DFT (r2SCAN) run on monoclinic Au-Mn-Cu compound Au8Mn3Cu (C2/m) finished: density of states N(E) averaged over approximately E_F ± 0.4 eV = 0.359 states/eV per atom, degree of spin polarisation around E_F = -20.95 %, maximum phonon frequency at Γ (simulation cell) = 202.6 cm^-1, largest local spin magnetic moment μ_spin = 4.273 μB
DFT (LDA) run on LaYSe2 (P4/mmm) finished: density of states N(E) averaged over approximately E_F ± 0.4 eV = 0.505 states/eV per atom, LaSe–YSe mixing energy (Fm-3m endmembers as reference) = 42.82 meV/atom
DFT (r2SCAN) run on Hf4AlPb (I422) finished: density of states N(E) averaged over approximately E_F ± 0.4 eV = 0.605 states/eV per atom, maximum phonon frequency at Γ (simulation cell) = 372.6 cm^-1
DFT (r2SCAN) run on BaMgAl2Ga (F222) finished: density of states N(E) averaged over approximately E_F ± 0.4 eV = 0.346 states/eV per atom, maximum phonon frequency at Γ (simulation cell) = 322.4 cm^-1, BaMgGa3–BaMgAl3 mixing energy (I-4m2 endmembers as reference) = 32.87 meV/atom
MS-B86bl run on MnFe7N2 (I4/mmm) finished: density of states N(E) averaged over approximately E_F ± 0.4 eV = 0.708 states/eV per atom, degree of spin polarisation around E_F = -60.08 %, largest local spin magnetic moment μ_spin = 3.083 μB
DFT (LDA) run on monoclinic Ca-Hf-Zr-Bi compound Ca3HfZr2Bi6 (C2/m) finished: density of states N(E) averaged over approximately E_F ± 0.4 eV = 0.350 states/eV per atom
MS1 run on orthorhombic Au-Cu compound Au3Cu5 (Cmmm) finished: density of states N(E) averaged over approximately E_F ± 0.4 eV = 0.274 states/eV per atom
HSE12 run on orthorhombic Zr2PtSi2 (zirconium platinum silicide) (Immm) finished: density of states N(E) averaged over approximately E_F ± 0.4 eV = 0.380 states/eV per atom
DFT (r2SCAN) run on ThGeSe (I4/mmm) finished: density of states N(E) averaged over approximately E_F ± 0.4 eV = 0.194 states/eV per atom, maximum phonon frequency at Γ (simulation cell) = 192.5 cm^-1
DFT-PBEsol run on cubic In4Pd4BiSb3 (indium palladium bismuth antimonide) (P-43m) finished: density of states N(E) averaged over approximately E_F ± 0.4 eV = 0.412 states/eV per atom
DFT-PBEsol run on tetragonal Sr3Ga2Se6 (strontium gallium selenide) (I4/mmm) finished: density of states N(E) averaged over approximately E_F ± 0.4 eV = 0.223 states/eV per atom, arithmetic mean of the Voigt and Reuss shear moduli = 8.65 GPa, Young's modulus E in the Hill approximation = 24.45 GPa, elastic modulus C11 = 64.59 GPa, elastic modulus C12 = 57.31 GPa, elastic modulus C13 = 24.48 GPa
HSE06+D3(BJ) run on monoclinic Sb2N4Se3S (Cm) finished: density of states N(E) averaged over approximately E_F ± 0.4 eV = 0.269 states/eV per atom, SbN2Se2–SbN2S2 mixing energy (C2/m endmembers as reference) = 1.669 meV/atom
DFT (r2SCAN) run on tetragonal Mo-Ir compound MoIr (P4/mmm) finished: density of states N(E) averaged over approximately E_F ± 0.4 eV = 0.556 states/eV per atom
DFT-PBEsol run on SrCu2O3 (Pmmn), -1% uniaxial strain along [001] finished: density of states N(E) averaged over approximately E_F ± 0.4 eV = 0.302 states/eV per atom, strain energy E_s = 0.425 meV/atom, longitudinal stress in uniaxial tension (+) or compression (−) = -1.002 GPa
hybrid DFT (HSE06) run on monoclinic Hf2ZrTi3N6 (hafnium zirconium titanium nitride) (C2/m) finished: density of states N(E) averaged over approximately E_F ± 0.4 eV = 0.316 states/eV per atom, maximum phonon frequency at Γ (simulation cell) = 556.4 cm^-1, HfTiN2–ZrTiN2 mixing energy (R-3m endmembers as reference) = -0.559 meV/atom
DFT (r2SCAN) run on AgSn2Sb3 (Cc) finished: density of states N(E) averaged over approximately E_F ± 0.4 eV = 0.120 states/eV per atom
OFR2 run on hexagonal WC (P-6m2) finished: density of states N(E) averaged over approximately E_F ± 0.4 eV = 0.159 states/eV per atom
r2SCAN-L run on cubic Nb3WO8 (niobium tungsten oxide) (Pm-3m) finished: density of states N(E) averaged over approximately E_F ± 0.4 eV = 1.159 states/eV per atom
r2SCAN+D3(BJ) run on orthorhombic AuF2 (gold fluoride) (Cmce) finished: density of states N(E) averaged over approximately E_F ± 0.4 eV = 0.387 states/eV per atom
HISS run on cubic V-Fe-W compound V4FeW3 (Im-3m) finished: density of states N(E) averaged over approximately E_F ± 0.4 eV = 0.378 states/eV per atom, maximum phonon frequency at Γ (simulation cell) = 337.2 cm^-1
hybrid DFT (HSE06) run on monoclinic GaAl3As4 (gallium aluminum arsenide) (P2/m) finished: density of states N(E) averaged over approximately E_F ± 0.4 eV = 0.216 states/eV per atom
PBEsol+D3 run on Ag2ZnIn (Fmmm) finished: density of states N(E) averaged over approximately E_F ± 0.4 eV = 0.294 states/eV per atom
DFT-PBEsol run on Sn4Ge3PbSi2 (R3m) finished: density of states N(E) averaged over approximately E_F ± 0.4 eV = 0.148 states/eV per atom, maximum phonon frequency at Γ (simulation cell) = 329.7 cm^-1, Sn4Ge3Si3–Sn4Ge3Pb3 mixing energy (R3m endmembers as reference) = 34.76 meV/atom
vdW-DF-cx run on cubic Y-Sc-Ag compound YSc3Ag4 (Im-3m) finished: density of states N(E) averaged over approximately E_F ± 0.4 eV = 0.942 states/eV per atom